Formula, Symmetry, Case, Functional, Remark, VBM depth below vacuum [eV]
YSeO3F, P21/m, "(010) surface, 7.0 Å film", r²SCAN, -, 6.91
BeCd2SeTe2, Imm2, "(010) surface plane, film 6.4 angstroms in thickness", PBEsol, -, 4.95
InGaTe3, P2_1/c, "(001) surface plane, film 22.1 angstroms in thickness", r2SCAN+rVV10, -, 5.28
MgCuP, P4/nmm, "(001) surface plane, film 18.3 angstroms in thickness", sX-LDA, -, 3.52
GaAlNP, Pmc21, "(110) surface, 15.2 Å film", LDA, -, 5.31
WMoSe2Te2, Cm, "2D slab, 3-layer slab", r2SCAN+D3(BJ), doubtful, 4.93
hexagonal LaH3O3, P63/m, "(0001) surface, 3.8 Å film", HISS, -, 7.63
La4N2O3, C2/m, "(010) surface plane, film 7.3 angstroms in thickness", r²SCAN, -, 3.10